DFT results

Q: What does r²SCAN+rVV10 give for O2 on alpha-cristobalite SiO2(101) bearing 4.9 surface Si-CH3 groups per nm² (associative (non-dissociative) adsorption at 0.61 nm⁻²) (remark: at best metastable, as a reacted form is lower in r2SCAN+rVV10)?
A: The shortest nonbonded distance from adsorbate O to surface H is 2.69 Å and the largest change in O-O bond length on adsorption is 0.001 Å.